Computed values

Ta₈Pt [Fmmm], tungsten atom occupying a tantalum lattice site (WTa) (next to 8 Ta), 1 of 32 replaced by HSE12s => D(E) averaged from about 0.4 eV below to about 0.4 eV above E_F 0.698 states/eV per atom
Hf₃TiS₂Se₆ [C2], 2D slab, 1-layer by rev-vdW-DF2 => formation enthalpy -1.29 eV per atom